First-principles data

* VNbY2O8 (I-4m2): DFT (LDA) alloy formation enthalpy from the I41/amd parent compounds YVO4 and YNbO4 1.816 meV atom⁻¹